Relaxed structures from a DFT study of an O vacancy near the interface of SiO2 on the polar faces of Al0.25Ga0.75N

They can include metastable forms and reference structures, such as a clean host or a free molecule. Learned potentials proposed many of the starting structures, and made any amorphous part.

A periodic cell (Al20Ga59H6N75O72Si33), relaxed in r2SCAN:
265
Lattice="11.4786 0 0 -0.4415 11.4701 0 0.8757 -0.6175 24.9292" pbc="T T T"
N 8.484 7.173 0.499
N 2.288 8.837 0.453
N 4.612 11.062 0.586
N 9.394 4.156 0.69
N 3.285 5.716 0.731
N 0.151 6.443 0.712
N 5.412 7.93 0.692
N 6.231 4.893 0.757
N 10.744 9.562 0.846
N 7.773 10.325 0.84
N 1.868 0.415 0.868
N 10.363 1.131 0.93
N 7.213 1.905 0.871
N 1.024 3.394 0.855
N 4.122 2.697 0.96
Ga 10.283 7.71 1.239
Ga 4.084 9.3 1.222
Ga 3.733 0.849 1.315
Ga 8.022 5.404 1.266
Ga 1.91 7.031 1.279
Ga 7.209 8.514 1.311
Al 1.042 10.066 1.287
Ga 6.78 0.085 1.351
Ga 9.002 2.392 1.41
Ga 2.774 3.974 1.441
Ga 11.144 4.698 1.351
Al 5.009 6.173 1.389
Al 9.474 10.854 1.438
Al 0.583 1.656 1.461
Ga 5.898 3.169 1.512
N 10.265 7.719 3.215
N 4.096 9.23 3.224
N 1.095 9.989 3.201
N 6.759 0.095 3.3
N 3.715 0.86 3.29
N 0.616 1.649 3.323
N 11.16 4.691 3.296
N 8.025 5.449 3.255
N 4.994 6.221 3.29
N 1.962 7.015 3.266
N 7.146 8.485 3.259
N 9.432 10.796 3.308
N 8.963 2.41 3.352
N 5.897 3.21 3.425
N 2.796 4 3.374
Ga 1.938 0.335 3.886
Ga 10.314 1.128 3.927
Ga 9.383 4.211 3.94
Al 6.308 4.98 3.934
Al 3.249 5.75 3.924
Ga 0.154 6.482 3.888
Ga 8.504 7.225 3.897
Al 5.41 7.993 3.874
Al 2.372 8.765 3.888
Ga 10.775 9.502 3.856
Ga 7.644 10.277 3.91
Ga 4.559 11.026 3.924
Ga 7.201 1.877 3.974
Ga 4.109 2.657 3.962
Ga 1.019 3.436 3.963
N 1.926 0.352 5.83
N 6.315 4.981 5.832
N 3.217 5.758 5.83
N 5.394 8.033 5.788
N 2.395 8.744 5.813
N 10.771 9.511 5.795
N 10.306 1.115 5.855
N 7.183 1.846 5.911
N 4.102 2.657 5.906
N 0.982 3.443 5.895
N 9.436 4.216 5.892
N 0.178 6.45 5.864
N 8.511 7.251 5.851
N 7.596 10.314 5.86
N 4.581 11.015 5.891
Al 1.917 6.995 6.437
Ga 9.416 10.777 6.416
Al 6.747 0.096 6.482
Ga 3.685 0.846 6.499
Ga 0.591 1.619 6.492
Ga 8.979 2.39 6.472
Ga 5.889 3.192 6.5
Ga 2.762 3.961 6.482
Al 11.179 4.697 6.477
Ga 8.073 5.469 6.526
Ga 4.995 6.254 6.515
Ga 10.294 7.75 6.456
Ga 7.16 8.513 6.493
Al 4.123 9.265 6.468
Ga 1.047 10.04 6.453
N 1.921 6.983 8.341
N 9.41 10.732 8.319
N 6.74 0.127 8.379
N 0.616 1.569 8.432
N 8.976 2.38 8.397
N 2.787 3.922 8.427
N 11.188 4.662 8.373
N 10.27 7.771 8.399
N 4.157 9.25 8.389
N 1.058 10.115 8.406
N 3.664 0.896 8.46
N 5.861 3.235 8.461
N 8.034 5.452 8.487
N 5.042 6.252 8.513
N 7.109 8.483 8.458
Ga 0.111 6.476 8.947
Ga 7.204 1.913 9.029
Al 4.11 2.688 8.958
Ga 9.414 4.164 9.014
Ga 2.349 8.793 8.961
Ga 7.634 10.289 8.972
Al 1.936 0.379 9.067
Ga 10.285 1.05 9.079
Ga 1.014 3.352 9.084
Al 6.312 4.965 9.136
Ga 3.251 5.699 9.052
Ga 8.508 7.264 9.098
Ga 10.777 9.549 9.05
Ga 4.56 11.055 9.057
Al 5.401 8.021 9.159
N 4.1 2.756 10.8
N 0.128 6.526 10.869
N 2.294 8.749 10.893
N 7.699 10.364 10.892
N 2.003 0.437 10.99
N 7.275 1.939 11.009
N 9.448 4.098 10.95
N 3.177 5.75 11.047
N 8.525 7.288 11.045
N 10.786 9.689 11.027
N 0.971 3.251 11.061
N 6.32 4.957 11.098
N 5.329 8.112 11.141
N 4.561 11.045 11.077
Al 1.848 7.005 11.203
Ga 9.465 11.15 11.162
Ga 3.813 1.019 11.501
Al 9.014 2.393 11.52
Ga 11.224 4.7 11.507
Ga 6.824 0.13 11.616
Ga 5.825 3.115 11.591
Ga 8.157 5.458 11.645
Ga 2.749 3.91 11.671
Ga 10.306 7.854 11.721
Ga 7.224 8.616 11.68
Al 3.9 9.353 11.666
Al 0.628 1.479 11.822
Ga 4.976 6.255 11.798
Ga 1.088 10.172 11.767
N 10.215 1.332 12.445
O 5.118 1.947 13.034
O 2.666 9.739 13.127
O 0.705 0.133 13.233
H 2.812 3.776 13.19
O 11.448 5.17 13.24
H 10.54 7.919 13.241
O 7.34 0.148 13.344
O 8.725 5.262 13.348
O 7.401 8.966 13.459
O 5.053 6.046 13.621
Si 10.707 0.497 13.917
Si 10.125 5.184 14.139
Si 7.599 10.407 14.151
O 9.226 10.76 14.242
Si 5.255 2.282 14.635
O 3.415 7.761 14.65
O 6.446 3.421 14.702
Si 3.038 9.32 14.689
O 10.127 3.773 14.945
O 4.365 10.203 14.858
Si 4.24 6.398 14.966
O 3.793 2.764 15.13
O 10.203 6.404 15.218
O 10.962 1.357 15.258
O 3.077 5.292 15.257
O 1.204 3.335 15.53
O 5.676 1.072 15.607
O 6.86 10.433 15.608
Si 11.152 2.878 15.804
Si 2.739 3.801 15.781
O 1.938 9.532 15.849
O 7.829 5.544 15.887
Si 5.355 10.955 15.883
Si 7.166 4.045 16.026
O 5.157 6.59 16.33
Si 9.024 6.616 16.285
O 8.718 8.217 16.451
O 10.98 9.641 16.639
O 8.164 2.948 16.664
O 5.957 4.233 17.094
Si 1.016 9.382 17.184
Si 9.522 9.356 17.305
O 4.805 10.574 17.348
O 10.671 2.976 17.363
O 2.935 3.779 17.365
Si 5.644 5.726 17.648
O 8.644 10.696 17.564
O 9.533 6.171 17.753
O 1.108 7.928 17.938
Si 9.146 2.901 17.961
O 1.472 10.533 18.253
O 6.978 6.193 18.494
Si 3.142 4.596 18.725
O 4.417 5.603 18.681
O 8.973 1.535 18.782
O 9.893 8.871 18.813
Si 5.376 -0.458 18.901
Si 8.502 0.002 18.886
Si 8.499 5.71 18.912
O 8.695 4.096 18.975
O 1.855 5.538 18.986
O 6.921 -0.064 19.072
O 4.502 0.89 19.142
Si 1.416 7.061 19.301
Si 1.698 -0.386 19.777
O 3.404 3.42 19.786
O 4.486 9.73 19.808
O 2.1 1.168 19.981
O 2.646 7.807 20.035
Si 3.584 1.848 20.091
Si 9.956 9.8 20.153
O 8.659 10.746 20.207
O 11.201 10.822 20.177
O 8.956 6.398 20.294
O 11.611 6.884 20.298
Si 3.301 9.11 20.737
O 2.17 10.264 20.826
Si 10.206 7.089 21.067
O 10.012 8.682 21.298
O 4.332 1.905 21.518
O 5.788 -0.252 22.08
O 3.661 8.669 22.264
Si 5.246 1.16 22.601
O 10.116 6.452 22.585
O 5.345 4.177 23.246
O 1.56 7.309 23.24
O 6.158 8.634 23.162
O 11.481 4.271 23.288
O 2.751 4.699 23.349
O 6.447 1.933 23.377
O 10.195 1.914 23.383
O 8.777 4.101 23.385
O 7.4 6.253 23.402
O 1.546 0.877 23.492
O 4.68 6.603 23.544
Ga 6.013 10.372 23.524
O 8.2 -0.565 23.559
O 8.742 8.326 23.57
Si 2.699 8.38 23.561
O 10.335 10.348 23.608
O 4.129 0.647 23.739
Ga 7.017 3.714 23.74
Ga 1.188 5.571 23.688
Si 8.957 6.74 23.688
O 1.997 9.861 23.674
Si 10.206 3.459 23.802
Si 6.149 7.233 23.844
Ga 11.279 0.59 23.88
Si 4.2 5.072 23.859
Si 2.712 -0.057 24.037
Si 8.862 9.856 23.996
H 8.048 1.264 24.774
H 1.931 2.772 24.758
H 11.566 9.036 24.754
H 5.088 2.128 24.876

A periodic cell (Al20Ga59H6N75O72Si33, charge -1, net moment 1 μB), relaxed in r2SCAN:
265
Lattice="11.4786 0 0 -0.4415 11.4701 0 0.8757 -0.6175 24.9292" pbc="T T T"
N 2.273 8.835 0.422
N 8.471 7.173 0.477
N 4.595 11.053 0.566
N 9.377 4.151 0.659
N 6.219 4.888 0.726
N 3.271 5.711 0.698
N 0.134 6.441 0.676
N 5.4 7.923 0.664
N 1.846 0.406 0.844
N 7.197 1.897 0.844
N 1.009 3.389 0.824
N 10.729 9.558 0.815
N 7.756 10.315 0.812
N 10.347 1.13 0.904
N 4.107 2.696 0.942
Ga 8.007 5.401 1.24
Ga 1.894 7.025 1.246
Ga 10.269 7.707 1.215
Ga 4.069 9.29 1.2
Ga 6.766 0.078 1.33
Ga 3.714 0.844 1.289
Ga 11.128 4.694 1.317
Ga 7.194 8.508 1.292
Al 1.024 10.059 1.264
Al 0.565 1.653 1.438
Ga 8.984 2.388 1.384
Ga 2.758 3.972 1.415
Al 4.995 6.167 1.361
Al 9.458 10.85 1.408
Ga 5.885 3.165 1.485
N 8.004 5.445 3.221
N 1.945 7.011 3.226
N 10.246 7.717 3.187
N 7.129 8.481 3.233
N 4.078 9.222 3.194
N 1.073 9.98 3.173
N 6.743 0.087 3.274
N 3.697 0.853 3.259
N 0.598 1.646 3.296
N 8.943 2.406 3.321
N 2.779 3.998 3.343
N 11.141 4.689 3.258
N 4.979 6.215 3.257
N 9.413 10.794 3.277
N 5.88 3.205 3.392
Ga 10.751 9.5 3.839
Ga 1.919 0.327 3.858
Ga 10.293 1.125 3.904
Ga 7.18 1.873 3.95
Ga 4.093 2.652 3.932
Ga 1.002 3.437 3.932
Ga 9.364 4.208 3.907
Al 6.29 4.973 3.911
Al 3.233 5.749 3.895
Ga 0.138 6.48 3.857
Ga 8.485 7.218 3.873
Al 5.393 7.985 3.851
Al 2.353 8.758 3.86
Ga 7.63 10.273 3.893
Ga 4.542 11.018 3.901
N 1.903 0.339 5.795
N 10.283 1.119 5.829
N 9.412 4.216 5.847
N 6.293 4.97 5.803
N 3.201 5.761 5.793
N 0.161 6.451 5.822
N 8.486 7.239 5.817
N 5.378 8.025 5.757
N 2.373 8.738 5.775
N 10.738 9.511 5.776
N 7.583 10.31 5.838
N 7.159 1.841 5.878
N 4.084 2.65 5.866
N 0.965 3.45 5.857
N 4.563 11.007 5.861
Ga 0.58 1.624 6.447
Ga 8.947 2.402 6.442
Ga 2.754 3.964 6.446
Al 11.15 4.701 6.441
Al 1.899 6.992 6.415
Ga 10.269 7.738 6.428
Al 4.101 9.252 6.44
Ga 1.024 10.024 6.432
Ga 9.393 10.785 6.412
Al 6.73 0.091 6.464
Ga 3.662 0.841 6.465
Ga 5.867 3.183 6.488
Ga 8.049 5.458 6.509
Ga 4.979 6.246 6.498
Ga 7.142 8.505 6.473
N 11.146 4.675 8.32
N 1.902 6.978 8.309
N 4.136 9.227 8.346
N 9.387 10.78 8.33
N 6.724 0.119 8.351
N 3.627 0.886 8.413
N 0.608 1.587 8.378
N 8.941 2.393 8.355
N 5.836 3.219 8.44
N 2.79 3.928 8.377
N 10.236 7.755 8.357
N 7.1 8.477 8.425
N 1.02 10.084 8.376
N 8.003 5.429 8.458
N 5.028 6.24 8.486
Ga 10.268 1.104 8.947
Al 4.085 2.675 8.94
Ga 0.093 6.476 8.927
Al 1.894 0.351 9.014
Ga 7.189 1.907 9.04
Ga 1.004 3.402 9.004
Ga 9.389 4.156 9.034
Ga 3.233 5.701 9.04
Ga 2.335 8.782 8.971
Ga 10.717 9.534 9.021
Ga 7.616 10.284 8.97
Ga 4.527 11.035 8.998
Al 6.288 4.945 9.136
Ga 8.48 7.233 9.078
Al 5.39 8.008 9.135
N 10.27 1.121 10.843
N 4.063 2.707 10.785
N 0.129 6.508 10.841
N 1.902 0.391 10.922
N 0.976 3.348 10.935
N 2.322 8.731 10.901
N 10.684 9.552 10.945
N 7.621 10.299 10.875
N 7.255 1.913 10.997
N 9.415 4.087 10.956
N 3.165 5.736 11.027
N 8.489 7.218 11.011
N 4.493 11.022 10.968
N 6.285 4.92 11.094
N 5.337 8.068 11.103
Al 1.842 6.997 11.221
Ga 3.69 0.943 11.363
Ga 6.73 0.112 11.505
Al 0.531 1.579 11.486
Ga 11.187 4.701 11.498
Ga 9.371 10.826 11.484
Ga 5.798 3.069 11.602
Ga 2.724 3.891 11.65
Ga 7.196 8.539 11.647
Al 9.031 2.344 11.65
Ga 8.133 5.403 11.663
Ga 10.279 7.767 11.686
Al 3.949 9.322 11.685
Ga 0.984 10.046 11.744
Ga 4.952 6.227 11.786
O 11.681 1.239 13.147
O 5.169 2.056 13.079
H 2.774 3.755 13.168
O 11.389 5.188 13.237
H 10.451 7.845 13.202
O 6.86 -0.153 13.272
O 3.206 9.583 13.268
O 8.685 5.251 13.386
O 7.601 8.914 13.405
O 9.507 -0.334 13.539
O 4.989 6.1 13.62
Si 10.164 1.304 13.745
Si 7.549 10.419 13.961
Si 10.091 5.289 14.173
Si 5.28 2.241 14.686
Si 3.223 9.188 14.841
O 6.434 3.405 14.884
Si 4.208 6.278 15.02
O 3.277 7.589 14.955
O 3.79 2.594 15.225
O 10.196 4.052 15.208
O 3.104 5.101 15.237
O 10.096 6.594 15.171
O 10.466 1.53 15.347
O 4.6 9.833 15.339
O 7.142 10.534 15.53
O 5.711 0.955 15.554
O 1.19 3.154 15.64
Si 2.73 3.647 15.83
O 1.955 9.583 15.817
Si 11.082 2.931 15.934
O 7.832 5.537 15.99
Si 5.607 10.905 15.966
Si 7.202 4.019 16.171
O 5.19 6.435 16.346
Si 9 6.667 16.338
O 8.673 8.258 16.606
O 10.944 9.699 16.709
O 8.228 2.939 16.801
Si 1.025 9.425 17.145
O 6.047 4.178 17.305
O 2.969 3.743 17.412
Si 9.502 9.4 17.427
O 10.725 3.013 17.529
O 5.357 10.705 17.534
Si 5.69 5.7 17.724
O 9.569 6.184 17.78
O 8.588 10.707 17.785
O 1.11 7.967 17.917
Si 9.201 2.928 18.109
O 1.519 10.56 18.225
O 7.01 6.239 18.561
Si 3.173 4.612 18.737
O 4.442 5.627 18.737
O 1.89 5.573 18.948
O 9.946 8.899 18.913
O 9.069 1.578 18.967
Si 8.538 5.759 18.958
Si 5.562 -0.379 19.067
Si 8.573 0.058 19.136
O 8.728 4.148 19.089
O 4.573 0.911 19.171
Si 1.45 7.095 19.265
O 7.025 0.086 19.536
Si 1.781 -0.349 19.742
O 3.447 3.464 19.83
O 4.58 9.745 19.833
O 2.153 1.213 19.933
O 2.677 7.861 19.991
Si 3.633 1.885 20.087
Si 10.078 9.822 20.248
O 11.304 10.858 20.2
O 9.002 6.485 20.323
O 11.673 6.867 20.295
O 8.798 10.775 20.41
Si 3.359 9.137 20.717
O 2.27 10.329 20.799
Si 10.29 7.107 21.089
O 10.199 8.697 21.379
O 4.341 1.923 21.534
O 5.741 -0.266 22.101
O 3.667 8.663 22.25
Si 5.236 1.161 22.612
O 10.157 6.443 22.601
O 6.163 8.623 23.134
O 5.335 4.161 23.223
O 1.553 7.308 23.208
O 8.77 4.098 23.349
O 11.486 4.242 23.264
O 2.741 4.703 23.316
O 6.45 1.921 23.378
O 10.171 1.906 23.355
O 7.405 6.247 23.376
O 8.181 -0.571 23.54
O 1.528 0.876 23.467
O 4.685 6.59 23.511
O 8.742 8.323 23.528
Si 2.687 8.382 23.53
Ga 5.997 10.355 23.521
O 1.987 9.864 23.635
O 10.318 10.352 23.597
O 4.106 0.667 23.745
Ga 7.011 3.711 23.716
Ga 1.172 5.568 23.653
Si 8.963 6.739 23.666
Si 10.195 3.451 23.772
Si 4.192 5.064 23.827
Si 6.149 7.223 23.817
Ga 11.263 0.592 23.856
Si 2.694 -0.057 24.015
Si 8.846 9.851 23.97
H 8.029 1.254 24.748
H 1.916 2.763 24.728
H 11.551 9.03 24.723
H 5.071 2.13 24.859

A periodic cell (Al20Ga59H6N75O72Si33), relaxed in r2SCAN:
265
Lattice="11.4786 0 0 -0.4415 11.4701 0 0.8757 -0.6175 24.9292" pbc="T T T"
N 2.262 8.855 0.446
N 8.462 7.19 0.504
N 4.589 11.07 0.58
N 9.363 4.169 0.685
N 6.204 4.909 0.748
N 3.256 5.734 0.719
N 0.121 6.462 0.698
N 5.392 7.944 0.683
N 0.992 3.411 0.846
N 10.718 9.581 0.838
N 7.751 10.333 0.827
N 1.835 0.426 0.86
N 10.335 1.145 0.921
N 7.184 1.917 0.864
N 4.089 2.717 0.954
Ga 10.257 7.731 1.232
Ga 4.058 9.311 1.212
Ga 6.757 0.096 1.34
Ga 3.704 0.864 1.293
Ga 11.113 4.718 1.336
Ga 7.993 5.42 1.255
Ga 1.88 7.049 1.262
Ga 7.183 8.53 1.306
Al 1.012 10.081 1.283
Ga 8.973 2.404 1.398
Ga 2.742 3.996 1.427
Al 4.98 6.191 1.375
Al 9.447 10.87 1.431
Al 0.553 1.672 1.451
Ga 5.868 3.185 1.498
N 7.986 5.477 3.242
N 1.925 7.046 3.249
N 10.23 7.753 3.209
N 4.057 9.254 3.214
N 1.053 10.013 3.197
N 6.725 0.117 3.294
N 3.676 0.882 3.272
N 0.579 1.674 3.316
N 8.926 2.434 3.343
N 11.122 4.723 3.284
N 4.956 6.25 3.276
N 7.108 8.514 3.253
N 9.397 10.825 3.304
N 5.859 3.234 3.411
N 2.758 4.031 3.36
Ga 1.902 0.357 3.872
Ga 10.276 1.156 3.922
Ga 4.067 2.68 3.936
Ga 0.982 3.467 3.941
Ga 9.344 4.239 3.919
Al 6.266 5.009 3.911
Al 3.21 5.785 3.908
Ga 0.12 6.517 3.871
Ga 8.467 7.255 3.879
Al 5.37 8.022 3.866
Al 2.332 8.793 3.88
Ga 10.736 9.534 3.861
Ga 7.612 10.303 3.906
Ga 4.518 11.049 3.909
Ga 7.162 1.903 3.959
N 1.879 0.379 5.817
N 6.259 5.02 5.805
N 3.169 5.808 5.812
N 0.137 6.5 5.845
N 8.463 7.291 5.828
N 5.347 8.074 5.781
N 2.344 8.786 5.805
N 10.719 9.556 5.807
N 10.26 1.159 5.859
N 7.135 1.883 5.9
N 4.048 2.688 5.877
N 0.939 3.486 5.872
N 9.386 4.257 5.874
N 7.563 10.35 5.86
N 4.53 11.045 5.878
Ga 2.724 4.01 6.45
Al 11.135 4.749 6.436
Al 1.873 7.045 6.437
Ga 10.242 7.785 6.445
Ga 9.371 10.823 6.431
Al 6.696 0.123 6.457
Ga 3.634 0.88 6.484
Ga 0.563 1.662 6.46
Ga 8.924 2.439 6.452
Ga 5.826 3.235 6.462
Ga 8.014 5.515 6.489
Ga 4.945 6.294 6.504
Ga 7.113 8.548 6.482
Al 4.067 9.298 6.469
Ga 1.001 10.073 6.467
N 6.676 0.151 8.345
N 11.138 4.736 8.32
N 1.875 7.05 8.347
N 3.596 0.936 8.441
N 0.586 1.627 8.404
N 8.91 2.44 8.402
N 5.782 3.284 8.415
N 2.748 3.987 8.386
N 7.959 5.505 8.44
N 10.2 7.812 8.383
N 7.064 8.531 8.443
N 4.087 9.282 8.393
N 0.99 10.152 8.426
N 9.365 10.826 8.364
N 4.99 6.297 8.499
Ga 10.271 1.136 8.947
Ga 7.091 1.948 8.943
Al 4.037 2.73 8.936
Ga 9.363 4.269 8.939
Ga 0.068 6.542 8.935
Ga 0.977 3.439 9.015
Ga 2.287 8.85 9.027
Ga 7.58 10.337 8.968
Ga 4.488 11.091 9.038
Al 1.877 0.417 9.083
Al 6.252 5.002 9.116
Ga 3.198 5.757 9.053
Ga 8.443 7.296 9.096
Al 5.353 8.063 9.149
Ga 10.698 9.579 9.061
N 4.011 2.781 10.773
N 10.215 1.195 10.902
N 7.156 1.977 10.909
N 0.934 3.375 10.947
N 9.381 4.194 10.87
N 11.569 6.572 10.854
N 7.588 10.361 10.869
N 1.883 0.472 11.013
N 3.13 5.805 11.049
N 8.45 7.281 11.046
N 2.229 8.822 11.002
N 10.681 9.616 10.994
N 4.482 11.087 11.021
Al 8.909 2.454 11.122
N 6.263 4.969 11.071
N 5.291 8.128 11.121
Al 1.8 7.055 11.26
Ga 11.167 4.754 11.434
Ga 6.721 0.175 11.529
Ga 3.706 1.039 11.491
Ga 9.324 10.867 11.51
Al 0.462 1.648 11.647
Ga 5.733 3.138 11.559
Ga 2.679 3.952 11.651
Ga 8.09 5.461 11.671
Ga 10.245 7.818 11.73
Ga 7.15 8.614 11.66
Al 3.912 9.389 11.717
Ga 4.936 6.276 11.782
Ga 0.941 10.177 11.78
O 5.069 1.955 12.985
H 2.757 3.776 13.164
O 11.418 5.09 13.183
O 7.231 0.225 13.254
H 10.427 7.832 13.253
O 3.17 9.689 13.291
O 8.701 5.126 13.35
O 7.554 9.094 13.385
O 0.426 10.617 13.523
O 9.302 11.102 13.526
O 5.144 6.063 13.591
Si 11.348 0.404 13.771
Si 7.702 10.586 13.97
Si 10.12 4.982 14.109
Si 5.253 2.139 14.607
O 6.449 3.265 14.763
O 10.184 3.487 14.785
O 3.374 7.554 14.79
Si 3.311 9.159 14.821
Si 4.34 6.276 14.976
O 3.798 2.562 15.165
O 3.254 5.098 15.21
O 10.26 6.151 15.239
O 4.778 9.689 15.217
O 11.249 1.098 15.253
O 5.614 0.835 15.463
O 1.256 3.275 15.478
O 7.214 10.634 15.519
Si 11.248 2.678 15.709
Si 2.797 3.668 15.775
O 2.134 9.498 15.902
Si 5.64 10.836 15.93
O 7.917 5.352 15.95
Si 7.209 3.865 16.075
O 5.309 6.438 16.308
Si 9.117 6.441 16.322
O 8.851 8.056 16.485
O 8.209 2.751 16.684
O 11.064 9.558 16.67
O 6.031 4.081 17.169
Si 1.134 9.333 17.175
O 10.74 2.837 17.254
O 2.951 3.714 17.364
Si 9.621 9.21 17.362
O 5.283 10.621 17.474
Si 5.757 5.606 17.658
O 8.654 10.486 17.686
O 9.65 6.032 17.79
Si 9.256 2.746 17.935
O 1.206 7.887 17.963
O 1.57 10.498 18.237
O 7.091 6.05 18.524
Si 3.22 4.549 18.702
O 4.496 5.554 18.653
O 9.184 1.385 18.778
Si 8.614 5.559 18.937
O 10.038 8.744 18.866
Si 5.585 -0.465 19.031
Si 8.634 -0.109 19.002
O 8.813 3.942 18.96
O 1.956 5.504 18.999
O 4.619 0.833 19.191
Si 1.513 7.021 19.324
O 7.086 -0.024 19.39
Si 1.813 -0.417 19.752
O 3.518 3.383 19.761
O 4.627 9.674 19.837
O 2.174 1.152 19.924
Si 3.661 1.814 20.079
O 2.728 7.793 20.063
Si 10.114 9.69 20.195
O 11.343 10.727 20.198
O 9.076 6.254 20.32
O 11.722 6.785 20.338
O 8.828 10.638 20.303
Si 3.405 9.095 20.749
O 2.323 10.29 20.808
Si 10.307 6.986 21.092
O 10.154 8.577 21.341
O 4.332 1.9 21.54
O 5.763 -0.26 22.097
O 3.691 8.672 22.3
Si 5.239 1.157 22.621
O 10.154 6.404 22.634
O 6.185 8.633 23.148
O 5.321 4.164 23.249
O 1.549 7.321 23.231
O 11.49 4.235 23.298
O 2.733 4.721 23.335
O 6.443 1.928 23.393
O 10.159 1.912 23.386
O 8.76 4.099 23.375
O 7.406 6.258 23.401
O 1.527 0.896 23.486
O 4.689 6.6 23.53
O 8.764 8.33 23.545
Ga 6.002 10.363 23.528
O 8.185 -0.559 23.555
Si 2.68 8.397 23.556
O 10.323 10.359 23.595
Ga 7 3.719 23.732
Ga 1.162 5.58 23.672
Si 8.964 6.747 23.688
O 1.973 9.876 23.651
O 4.114 0.653 23.757
Si 10.186 3.457 23.796
Si 4.184 5.08 23.846
Si 6.151 7.235 23.834
Ga 11.26 0.6 23.867
Si 2.688 -0.046 24.027
Si 8.851 9.861 23.979
H 1.895 2.788 24.749
H 11.539 9.057 24.745
H 8.018 1.275 24.768
H 5.053 2.154 24.87
